Computed values

[PBEsol] Cs2GeCl2I2 (I4/mmm, no. 139): effective mass of electrons = 0.26 m₀
[r2SCAN+D3(BJ)] lithium niobate-type TiMgO3: effective mass of electrons = 1.89 m₀
[HSE06] ZrNiF6 (R-3, no. 148) (remark: doubtful): effective mass of electrons = 1.69 m₀
[rVV10] AlBiSb2S6 (R3m, no. 160): effective mass of electrons = 0.23 m₀
[PBEsol] Al2InScN4 (C2/m, no. 12): effective mass of electrons = 0.57 m₀
[PBEsol] ZnNaCsO2 (C2/c, no. 15): effective mass of electrons = 0.31 m₀
[r2SCAN+D3(BJ)-ATM] Lu3O4Br (P4/mmm, no. 123): effective mass of electrons = 0.37 m₀
[LDA] ZnNaRbO2 (I4mm, no. 107): effective mass of electrons = 0.48 m₀
[r2SCAN] CaSrC2O6 (R-3, no. 148): effective mass of electrons = 1.62 m₀
[r2SCAN+D3(BJ)] CuNa5O4 (C2/m, no. 12): effective mass of electrons = 1.43 m₀
[r2SCAN] Be2MgSe3 (Cc, no. 9): effective mass of electrons = 0.38 m₀
[r2SCAN] ordered Sc0.5In0.5N (P-3m1, no. 164): effective mass of electrons = 0.44 m₀
[HSE06] NbLaCa2O6 (I4/m, no. 87): effective mass of electrons = 0.85 m₀
[PBEsol] Ga2Zn2MgO6 (R3m, no. 160): effective mass of electrons = 0.22 m₀
[r2SCAN+D3(BJ)] AlGaTeS2 (Cmc2_1, no. 36) (remark: doubtful): effective mass of electrons = 0.33 m₀
[BEEF-vdW] BiSbO4 (P1, no. 1) (remark: doubtful): effective mass of electrons = 1.15 m₀
[r2SCAN-L] CaPbS2 (R-3m, no. 166): effective mass of electrons = 0.31 m₀
[LDA] Al2STe2 (Imm2, no. 44): effective mass of electrons = 0.20 m₀
[r2SCAN] BiScK2Te4 (P2/m, no. 10) (remark: doubtful): effective mass of electrons = 0.81 m₀
[HSE12] InYCO (R-3m, no. 166): effective mass of electrons = 0.30 m₀
[PBEsol] GaAl3In2As4P2 (Cm, no. 8): effective mass of electrons = 0.07 m₀
[PBEsol] Sr4CdS5 (I4/mmm): effective mass of electrons = 0.32 m₀
[AM05] Al7N3Sb4 (R3, no. 146) (remark: doubtful): effective mass of electrons = 0.48 m₀
[PBEsol+D3(BJ)] CsK2Rb2F5 (C2/m): effective mass of electrons = 0.46 m₀
[PBEsol] NbTl2FrSe3S (Cm, no. 8) (remark: doubtful): effective mass of electrons = 0.67 m₀
[r2SCAN+D3(BJ)-ATM] NbRb2O3F (I4mm, no. 107) (remark: doubtful): effective mass of electrons = 0.46 m₀
[r2SCAN+rVV10] SbSeS (Cm, no. 8): effective mass of electrons = 0.27 m₀
[SCAN+rVV10] NaGeAs (P3m1, no. 156): effective mass of electrons = 0.23 m₀
[LDA] Ga5InTe3Se3 (Cm, no. 8): effective mass of electrons = 0.16 m₀
[HISS+SOC] AgHg2InS4 (Cm): effective mass of electrons = 0.13 m₀
[r2SCAN+D3(BJ)] AlScO3 (R3c, no. 161): effective mass of electrons = 2.77 m₀
[HSE12] In5As3S3 (Pmm2, no. 25): effective mass of electrons = 0.12 m₀